Computed values

RPBE on rescaled rev-vdW-DF2 geometries gives substitutional As at the Ir site 0.8 Å below the Si-terminated IrSi(011) surface (axes b < a < c, As relaxes off the site) (remark: the same calculation in rev-vdW-DF2 missed its lab check on pure metals; metastable, as the impurity lies lower away from the site; reference state: a whole plane shifted sideways, so it may depend on the slab's size) an energy of segregation from the corresponding site 3.5 Å deep to this site (negative if favorable) of -1.22 eV. r2SCAN + T-matrix and Boltzmann transport gives As on P's site in zinc-blende BP (F-43m) (neutral, 1e20 defects/cm³) (remark: this method missed its lab check) a 300 K lattice thermal conductivity with phonon MFPs boundary-limited to 20 nm of 27.9 W m-1 K-1, a 300 K lattice thermal conductivity with phonon MFPs boundary-limited to 100 nm of 63.3 W m-1 K-1 and a 300 K lattice thermal conductivity with phonon MFPs boundary-limited to 1000 nm of 114 W m-1 K-1. RPBE//r2SCAN+rVV10 predicts that the reaction Co* + HCOOH(g) → Co(HCOO)* + H* (on O) at a top Co atom (originally bonded to 5 O) on bare CoO(100) (1.42 nm² cell) (remark: not checked against measurements) has a reaction energy of ligand uptake of -0.55 eV. PBEsol gives a 2-atom Ni cluster on bare TiN(111), ending in Ti (lowest form found, unreacted with the surface) (remark: the same calculation in r2SCAN+rVV10 missed its lab check; the program warned about an electronic state; the slab's magnetism may be an artefact) a binding energy per atom relative to isolated adatoms (positive = bound) of 0.11 eV, an energy required to detach a single atom from the cluster onto the bare surface as an isolated adatom of 0.22 eV, a ΔE per atom relative to bulk metal of 0.15 eV and a binding energy per atom relative to free atoms (positive = bound) of 5.31 eV.